DFT results

PBEsol gives CoTi$_2$Te$_4$ (C2/m, no. 12) a lowest q = 0 optical phonon frequency ν$_{opt}$ (minus sign if imaginary) of 81.61 cm-1.
MACE-MPA-0 (machine-learned potential) gives YAl$_3$O$_6$ (R$\bar{3}$, no. 148) a lowest q = 0 optical phonon frequency ν$_{opt}$ (minus sign if imaginary) of 112.3 cm-1.
PBEsol gives Co6PdGe4 (P3m1) a lowest q = 0 optical phonon frequency ν$_{opt}$ (minus sign if imaginary) of 60.08 cm-1.
PET-OMAD-S (machine-learned potential) gives Pt$_6$GeSi$_2$ (Fmmm, no. 69) a lowest q = 0 optical phonon frequency ν$_{opt}$ (minus sign if imaginary) of 52.88 cm-1.
rVV10 predicts that C$_2$H$_7$ClN$_4$O$_4$Te (P$\bar{1}$, no. 2) has a lowest q = 0 optical phonon frequency ν$_{opt}$ (minus sign if imaginary) of 32.30 cm-1.
PBEsol gives AuNi2InSb (P3m1) a lowest q = 0 optical phonon frequency ν$_{opt}$ (minus sign if imaginary) of 67.75 cm-1.
PET-OMat-S (machine-learned potential) predicts that Nb$_2$Os$_3$Sn$_2$ (R3m, no. 160) has a lowest q = 0 optical phonon frequency ν$_{opt}$ (minus sign if imaginary) of 96.11 cm-1.
SevenNet-l3i5 (machine-learned potential) predicts that UCo2Ge2 (I4/mmm) (+1.6% biaxial strain in the (001) plane) has a lowest q = 0 optical phonon frequency ν$_{opt}$ (minus sign if imaginary) of 35.17 cm-1.